Formula; Space group; Case; Method; Remark; Result
HfZrSeS3O2; -; two-dimensional crystal; HSEsol; -; calculated bandgap 2.3 eV
B2 AuZn; -; -; WC; -; "average DOS within approximately ±0.2 eV of the Fermi level 0.238 states/eV per atom; average band velocity magnitude at E_F 14.57 10⁵ m/s"
cubic LaBi3; Pm-3m; -; RPBE; -; average DOS within approximately ±0.2 eV of the Fermi level 0.597 states/eV per atom
trigonal ordered In0.75Ga0.25Se0.75S0.25; P3m1; at 4 GPa; HSE06@PBE; -; calculated minimum direct band gap 1.271 eV
Ag3NbSe4; Imm2; -; DFT-PBEsol; -; E_f -0.2 eV atom⁻¹
monoclinic GeSi2N4; Pm; -3.6% biaxial strain in the (100) plane, other dimensions held; PET-OMAD-S (machine-learned potential); -; "energy difference ΔE with respect to the unstrained lattice 48.13 meV/atom; average in-plane stress (tensile positive) -20.34 GPa"
WReO6; P4/mmm; at 5 GPa; vdW-DF-cx; -; average DOS within approximately ±0.2 eV of the Fermi level 0.153 states/eV per atom
hexagonal Y2AlP3; P-6m2; -; RPBE; -; average DOS within approximately ±0.2 eV of the Fermi level 0.194 states/eV per atom
molybdenum disulphide; -; two-dimensional crystal, +1% uniaxial strain along a shortest lattice vector, other dimensions held; DFT-PBE; -; conduction band minimum below the vacuum level 4.3 eV
orthorhombic ScInGaN3; Imm2; +1.2% biaxial strain in the (001) plane; DFT-PBEsol; -; "maximum distance from Ga to its first-shell neighbors 1.997 Å; strain along the (001) plane normal -1.636 %"
SnAsSe3; -; sheet, +2.4% uniaxial strain in its plane, at right angles to a shortest lattice vector; SevenNet-l3i5 (machine-learned potential); -; "energy difference ΔE with respect to the unstrained lattice 1.050 meV/atom; σ_2D (uniaxial, tensile positive) 0.314 N/m"
Ge4SSe2Te; Pm; -; PBE0@PBE; -; calculated minimum direct band gap 1.771 eV
orthorhombic Hf3NbO8; Cmmm; -; SCAN; doubtful: it includes the strain energy of another functional's geometry; E_f -3.5 eV atom⁻¹
InGa2Bi3; P3m1; -; SevenNet-l3i5 (machine-learned potential); -; mean atomic volume 36 Å^3/atom
BeGeCTe; I212121; -1.6% uniaxial strain along [100]; DFT (r2SCAN); -; mean atomic volume 17 Å^3/atom
Zr6Au2Cu; C2/m; -; SevenNet-0 (machine-learned potential); -; mean atomic volume 21 Å^3/atom